compound  symmetry  case  theory  remark  result
a-Al₂SiO₅  -  reaction Si-O + H2 → Si-H + H-O of one molecule with one Si-O bond, at one 1.64 Å bond picked as typical, with the attacked Si bonded to 4 O, and the leaving O to 1 Si and 2 Al at angles of 128° and 132° to the bond  r2SCAN+rVV10  this method missed its lab check on reaction energies; a learned potential made the glass; other bonds change too; the search is unsure in glasses with a metal  free energy of reaction (each gas at 1 bar, 25 °C) 2.05 eV; free energy of reaction (each gas at 1 bar, 400 °C) 2.54 eV; free energy of reaction (each gas at 1 bar, 900 °C) 3.20 eV
orthorhombic Si₂N₂O  Cmc2₁  sinoite structure, axes c < b < a, in shear on (001) along [110], other stresses relaxed  DFT (PBEsol)  -  true shear stress (at 21% shear strain) 13.6 GPa; true shear stress (at 24.5% shear strain) 15.5 GPa; true shear stress (at 26.2% shear strain) 16.2 GPa; true shear stress (at 28% shear strain) 16.6 GPa
a-InGaO (In:Ga = 1:1)  -  13 O atoms (those within 4 Å of the defect) at an O vacancy (charge +2; the missing O was bonded to 3 Ga; nearest metals Ga at 2.2 Å, Ga at 2.2 Å, Ga at 2.8 Å, Ga at 2.9 Å and Ga at 3.5 Å)  r2SCAN meta-GGA  not checked against measurements; a learned potential made the glass; without the cell's charged background, about 0.2 eV higher per unit of positive charge  mean initial-state O 1s binding-energy shift (relative to the same atoms without the defect) 0.19 eV
reactant complex of the gas-phase protolysis WOF₄ + (CH₃)₂NNH₂ → WO(CH₃N(CH₃)NH)F₃ + HF  -  singlet  ωB97X-D3(BJ)  -  H-F distance (bond that the reaction forms) 2.10 Å; H-F Mayer bond order (bond that the reaction forms) 0.00